Computed values

With rev-vdW-DF2, we obtain for the reaction Si2H6* → 2 SiH3* on Si-terminated C54-TiSi2(111) precovered with 5.9 I per nm² (cell cross-section 1.36 nm^2) (remark: the layer has a lower arrangement that the search missed; the saddle has no imaginary mode on a rigid slab; the surface itself rearranges; the layer rearranges into a higher form than its reference, and a lower one may exist) a TS bond distance of the cleaving Si–Si bond of 2.96 Å, a q_ads(TS), net Bader charge of -0.37 e and a zero-point vibrational energy correction to the forward reaction barrier of 0.03 eV.
With r²SCAN with a full core hole, we obtain for an O atom (of a hydroxyl; neighbours Ga at 1.85 Å (which has 4 O), Zn at 2.01 Å (5 O); H at 0.966 Å; 0.97 Å from the defect) at interstitial H (charge +1; as a hydroxyl; nearest metals Ga at 2.5 Å, Zn at 2.6 Å, Ga at 2.8 Å, Ga at 3.4 Å and Zn at 3.5 Å) in amorphous ternary oxide containing gallium and zinc in a mole ratio of 5 to 1 (1 eV smearing, energy calibration from the experimental ZnO peak position) (remark: such values missed their lab check; a learned potential made the glass; includes a lasting rearrangement of the glass) an O K-edge onset energy (σ = 0.25 Mb) of 533.83 eV, an O K-edge XAS intensity-weighted average energy (IWAE, 528–548 eV) of 539.64 eV, an O K-edge XAS peak position (1st of 4 peaks) of 535.4 eV, an energy of the 2nd of 4 peaks in the O K-edge XANES of 537.5 eV, a photon energy at the 3rd of 4 O K-edge absorption maxima of 543.0 eV and an energy position of peak 4 of 4 in the O K-edge X-ray absorption near-edge structure of 547.2 eV.
With r²SCAN on HSE06 geometries, we obtain for a scandium dopant on an aluminum site (Sc_Al) in sapphire (Al₂O₃) (charge -1, spin 1/2, about C1 symmetry, nucleus: O with 4 Al at 1.85 to 1.97 Å, 3.32 Å from the atom with the most spin, mean of 2 alike) (remark: in a test radical the isotropic part was over 25% off the all-electron value) an isotropic hyperfine parameter a for ¹⁷O of -27.4 MHz and an axial component of the ¹⁷O hyperfine tensor, (A∥ − A_iso)/2 of -1.33 MHz.
With ωB97X-D3(BJ), we obtain for the gas-phase abstraction Ru(cymene)(tmm) + F → Ru(cyclo[C(C(CH3)2)CHCHC(CH3)CHCH])(tmm) + HF (cymene: p-cymene, tmm: trimethylenemethane) a Hirshfeld charge q(Ru) in the first product of 0.34 e, a F-H distance (new bond, second product) of 0.93 Å, a Mayer bond order of the new F-H bond in the second product of 0.97 and a F Hirshfeld charge (product 2) of -0.22 e.
Calculations on the band of the Al-O stretch of OH bonded to Al and In (mixed with the symmetric Al-C stretch of CH3 bonded to Al; 2 modes per cell) at the reacting site after the step O-H* + AlMe3 → O-AlMe2* + CH4 on a-InGaZnO₄ terminated by OH at an areal density of 6.9 nm⁻² (supercell cross-section 1.2 nm²) with r²SCAN+rVV10 (remark: not checked against measurements; one small patch, and a learned potential made the glass; the product may have lower forms) yield an absolute IR intensity A per cell (E-field perpendicular to the surface) of 12 km/mol.
Calculations on a C atom (in C4H11NSi; bonded to 2 H, N and C; one of 2 alike) of reacted SiH3(NEt2) (split into C4H11NSi (on O and Ru) and 2 × H (on Ru)) on 0.25 ML O(hcp)/Ru(0001)-(2×2) (θ = 0.99 nm⁻²) with r²SCAN ΔSCF on r²SCAN+rVV10 geometries (remark: its lab check passed, but had no case like this; other products may be lower) yield a C 1s binding energy (referenced to the Fermi level, calibrated to one measured line) of 285.33 eV.
Calculations on a parallel bilayer of GaSe-type AlS on HfS2 in AbC AbbA stacking (sites lettered from the bottom, anions in capitals, strained to a common lattice) with optB86b-vdW (remark: not checked against measurements) yield a van der Waals gap (distance between facing atomic planes) of 3.037 Å, a ΔV (top vacuum − bottom vacuum) of 84.9 mV, an in-plane rigid-layer mode frequency of 19.8 cm^-1 and a rigid-layer breathing mode frequency of 37.4 cm^-1.
With rev-vdW-DF2, we obtain for the band of the C-H stretch of CH3 bonded to Mo and Si (the 3rd highest in wavenumber of 3 such; one mode per cell) at the reacting site after the step SiHMe3 → SiMe3* + H* on Mo(110) with no preadsorbed species (supercell cross-section 1.1 nm²) (remark: the product may have lower forms) a mean bond distance of the stretching bonds of 1.138 Å.
With HSE06 ΔSCF on r²SCAN+rVV10 geometries, we obtain for a C atom (bonded to 3 H and N; one of 3 alike) of intact adsorbed NMe3 on am-SiO₂ with a surface F concentration of 4.1 at./nm² (θ = 0.69 nm⁻²) (remark: not checked against measurements; one small patch, and a learned potential made the glass; the surface is metastable, as it has a lower form) a core-level C 1s binding-energy shift (relative to C bonded to 3 H and N in gaseous NMe3) of 1.05 eV.
With r²SCAN + one-dimensional multiphonon theory with HSE06 coupling, we obtain for La on Zr's site next to a vacancy of O in HfZrO4 (Pc) (on the O site with 1 Hf + 2 Zr neighbours at a mean 2.11 Å, net spin 0 μB at charge -1 and 1 μB at charge -2) (remark: one charge is never the lowest (negative U); from an extrapolated curve; such values missed their lab check badly, and real capture can be far faster) a direct MPE electron capture cross section at 300 K (initial charge -1) of 1.6e-19 cm².
With ωB97M-V/C-PCM//B3LYP-D4, we obtain for aqueous acid attack by H₃O⁺ on cluster-modeled MoO₃ (MoO₂(OH)-OMoO₂OH) with hydrolytic Mo-O bond rupture (explicit solvation by 6 extra waters, 1 molar etchant, hydrolytic mechanism) (remark: this method missed its lab check; the change with temperature is unreliable; the metal has fewer neighbors than in many solids, so may react far more easily than its film; the metal may hold too few waters; ωB97M-V's barriers on metals are below measured ones; forms with a further bridge, which can be much lower, were left out) a log10(k_Eyring/s⁻¹) per bond at 80 °C with 1 mol/L etchant of 5.9 and a log10(k_Eyring/s⁻¹) per bond at 160 °C with 1 mol/L etchant of 7.2.
Calculations on Zn on Hf's site near the interface of amorphous HfO2 on amorphous In3GaZn2O8 (0.1 Å into the amorphous In3GaZn2O8 from interface 1, at a site bonded to 6 O) with HSE06 hybrid DFT (remark: one site in one model; involves a charge at which the stack's own anions bond to each other; this method missed its lab check) yield an effective Hubbard correlation energy U of the defect at charge -1 of -0.78 eV.
With PBEsol on HSE06 geometries, we obtain for the niobium–lutetium complex (Nb_Hf–Lu_Hf) in monoclinic HfO₂ (charge -1, spin 1/2, about C1 symmetry, nucleus: Nb with 7 O at 2.00 to 2.27 Å, part of the defect and with the most spin) (remark: transition-metal guests' couplings missed their lab check; the orbital term is left out, and may be large) an anisotropic hyperfine constant b of ⁹³Nb (A∥ = a + 2b) of 81.5 MHz.
With transition-state theory on r²SCAN+rVV10 with PBEsol's prefactor, we obtain for a single W adatom at a close-packed step of Rh(100) (remark: this method missed its lab check on barriers; the adatom is metastable, as it's lower once it enters or rearranges the surface; the program warned about an electronic state; the slab's magnetism may be an artefact) a k_edge per path for hopping along the step foot (T = 25 °C) of 4.5e-06 s⁻¹, a k_edge per path for hopping along the step foot (T = 100 °C) of 0.018 s⁻¹, a k_edge per path for hopping along the step foot (T = 250 °C) of 230 s⁻¹ and a k_edge per path for hopping along the step foot (T = 400 °C) of 43000 s⁻¹.
Calculations on cleavage on the (111) plane of Nb (Im-3m) (cut between atomic planes 0.95 Å apart) with RPBE on rescaled r²SCAN geometries (remark: not checked against measurements; may be of another magnetic state) yield a relaxed work of separation W_sep in the 1×1 surface cell (both surfaces combined) of 4.42 J/m², a sum of the unrelaxed surface energies of the two cleavage faces (γ_1 + γ_2) of 5.05 J/m² and a σ_max of the rigid traction–separation curve (estimated at the r²SCAN peak position) of 27.0 GPa.
Calculations on the O atom (of those within 4 Å) whose 1s level changes most at an O vacancy (charge +2) in amorphous mixed oxide of indium, gallium and zinc in the atomic proportions 3:1:1 with r²SCAN ΔSCF (remark: not checked against measurements; a learned potential made the glass; without the cell's charged background, about 0.2 eV higher per unit of positive charge; some sites aren't minima in HSE06; some sites include a lasting rearrangement of the glass) yield an O 1s XPS binding-energy shift from the element's mean in the defect-free film (34-site average) of 0.51 eV, a ΔBE(O 1s) relative to the O mean in the defect-free film (min of 34 sites) of -0.32 eV, an O 1s core-level shift (CLS) from the mean O 1s BE of the defect-free film, maximum across 34 sites of 1.48 eV, an O 1s XPS binding-energy shift from the element's average in the defect-free film (mean over the 5 sites with a bonding environment of 2 In, 1 Ga and 1 Zn) of 0.69 eV and a mean O 1s core-level binding-energy shift over the 4 sites bonded to 3 In (relative to the O mean in the defect-free film) of 0.17 eV.
Calculations on a magnesium dopant on a scandium site (Mg_Sc) in cubic Sc₂O₃ (Ia3̄) (Sc sublattice position coordinated by 6 O atoms, mean separation 2.12 Å, total spin magnetization 1 μB (charge state 0), 0 μB (charge state -1), metastable state of the -1 defect) with HISS + one-dimensional multiphonon theory with HSE06 coupling (remark: the same atoms are lower as another defect; the carrier changes its orbital on the way; from an extrapolated curve; near or past the s-wave limit, so it only shows fast capture; such values missed their lab check badly, and real capture can be far faster) yield a direct NMP hole capture cross section, 300 K, charge state -1 of 2.3e-13 cm².
Calculations on a Cl atom (bonded to Hf, and to Ga of the surface) of intact adsorbed HfCl4 on bare (010) face of beta-Ga₂O₃ (θ = 0.73 nm⁻²) with HSE06 ΔSCF on r²SCAN+rVV10 geometries (remark: not checked against measurements; the surface is metastable, as it has a lower form; at best metastable, as a reacted form is lower; a bond of the surface opens) yield an E_B(Cl 2p3/2) − E_B(Cl 2p3/2, Cl bonded to Hf in HfCl₄ gas) of -0.85 eV.
Calculations on loss of CO from adsorbed Co(CO)₃(NO), giving Co(CO)₂(NO)* and CO*, on Si-terminated CoSi₂(111) already carrying 5.4 CH₃ per nm² (cell cross-section 1.12 nm^2) with RPBE//rev-vdW-DF2 (remark: the surface itself rearranges; it binds differently on the clean surface; the clean surface's value is doubtful) yield a TS energy shift, covered minus clean surface, gas-referenced of 0.42 eV.
Calculations on a vacancy on the calcium sublattice (V_Ca) in alpha-CaF₂ (net spin moment: 1 μB for charge +1, 0 μB for charge 0) with DD-r²SCAN yield a (0/+1) charge transition level above the VBM of 3.17 eV and a (0/+1) charge transition level below the CBM of 9.59 eV.
With rev-vdW-DF2, we obtain for SiH₂Cl on Si-terminated tetragonal WSi₂(112) with 8.0 preadsorbed Cl atoms per nm² (cell cross-section 1.24 nm^2) (remark: the surface itself rearranges; the layer rearranges into a higher form than its reference, and a lower one may exist; the layer has a lower arrangement that the search missed; may include a further rebuilding of the surface) a d_min(Si_ads-Si_surf) of 2.37 Å, an internal Si-H bond length of the adsorbate of 1.49 Å and an internal Si-Cl bond length of the adsorbate of 2.06 Å.
With optB86b-vdW on r²SCAN geometries, we obtain for the cobalt interstitial (Coᵢ) in HfB₂ (P6/mmm) (remark: not checked against measurements; may not be converged with the cell's size; it pushes an atom of B off its site) a dissolution energy of Co, referenced to bulk Co of 6.43 eV.
With B3LYP-D4/C-PCM, we obtain for the third transition state in the aqueous cleavage of the Zr-O bond of ZrF3-OSi(OH)3 (a cluster model of a silicate of Zr) by HF2⁻ (3 further explicit waters, etchant at 1 mol/L, a path on which the metal first binds the new group; at this point: H transfer) a Zr–O distance to the leaving group of 2.239 Å and a magnitude of the unstable-mode frequency of 317 cm^-1.
Calculations on an As dangling bond with one As, one Ga and one In back-bond near the Al₂O₃/As-terminated In₀.₅Ga₀.₅As(001) interface (1.4 Å into the In0.5Ga0.5As from interface 2, the lower As-terminated (001) face of In0.5Ga0.5As against Al2O3, total charge 0, reaction: As-H + H′2 → As-H′ + HH′) with r²SCAN+rVV10 (remark: one path at one site in one model; an end point may not be fully relaxed; more than one step, with one saddle converged; not checked against measurements) yield an energy of the transition state with respect to a lone neutral passivated site and a free H₂ molecule of 0.81 eV.
With G₀W₀@r²SCAN + r²SCAN+rVV10 relaxation energies, we obtain for the tantalum interstitial (Taᵢ) in Bi₃SbTe₆ (R3̄m) (ordered phase of the alloy) (remark: a lower state may be missing; spin-orbit coupling matters here, and is left out; less sure for a partly filled d or f shell; a charge may not be stable; an unsure finite-size correction; not converged with the cell's size; not checked against measurements) a (+3/+5) charge transition level above the VBM of 0.18 eV.
Calculations on a Zn atom (bonded to 4 O; 3.29 Å from the defect) at an O vacancy holding one H (charge +1; as H on metal; the missing O was bonded to 1 In and 3 Zn; nearest metals Zn at 2.1 Å, Zn at 2.2 Å, Zn at 2.4 Å, In at 2.4 Å and Zn at 3.1 Å) in amorphous ternary oxide containing indium and zinc in a mole ratio of 1 to 5 with LAK on r²SCAN geometries (remark: such values missed their lab check; a learned potential made the glass) yield an electric quadrupole interaction constant C_Q(⁶⁷Zn) of 12.7 MHz.
With r²SCAN+rVV10, we obtain for aniline adsorbed on GaAs(100)-(2×2), ending in As dimers with one H each (not dissociated, surface concentration 0.78E14 cm-2) (remark: not checked against measurements) an adsorption energy E_ads (negative = exothermic) of -0.55 eV.
Calculations on diffusion of interstitial tin in Nb₂N (P3̄1m) with r2SCAN meta-GGA yield a Bader charge on Sn at the saddle point of -0.50 e, a magnetic moment of Sn at the transition state of 0 Bohr magnetons, a saddle-point relaxation volume of 22.5 Å3, a minimum Sn-Nb distance at the transition state of 2.41 Å and a minimum Sn-N distance at the transition state of 2.80 Å.
Calculations on the vacancy–boron complex (V_N–B_Al) in wurtzite AlN (Q = +2, S = 1/2, point group ~Cs) with HSE06 hybrid DFT yield a total spin population on the Al atoms of 0.69 electrons, a total spin population on the B atoms of 0.04 electrons and a total spin population on the N atoms of 0.27 electrons.
With r²SCAN ΔSCF on r²SCAN+rVV10 geometries, we obtain for a surface Co atom (bonded to 9 Co, and to N of the adsorbate; 0.3 Å above the adsorbate-free surface's top heavy atom) beside intact adsorbed NMe3 on bare Co(0001) (coverage 1.19 per nm²) (remark: its lab check passed, but had no case like this; about the mean of a spin-split line) a Co 2p3/2 binding energy shift relative to the substrate peak of -0.10 eV, an initial-state component of the Co 2p3/2 binding energy shift with respect to the substrate line of -0.19 eV and a final-state component of the Co 2p3/2 CLS (referenced to the substrate line) of 0.09 eV.
Calculations on Pt-for-Ta substitution in amorphous Ni₅₀Ta₅₀ (site average) with r2SCAN meta-GGA (remark: a learned potential made the glass) yield a Bader charge on the Pt atom of -1.42 e, a Bader region volume of the Pt atom of 20.1 Å3, a local magnetic moment of Pt of 0 Bohr magnetons and a nearest-neighbor distance of Pt of 2.50 Å.
Calculations on NbN (Fm3̄m) (relaxed (110)[11̄0] shear, constant hydrostatic P = 8 GPa, stress and strain measured from the pressurized state) with r2SCAN meta-GGA (remark: in r2SCAN the structure is unstable, or nearly so, even before it's strained) yield a τ_true(γ = 19.2%) of 29.9 GPa and a τ_true(γ = 21%) of 28.6 GPa.